DFT results

InBN₂ [#38] | DFT (LDA) (remark: doubtful) | hole effective mass (harmonic mean over directions): 0.351 mₑ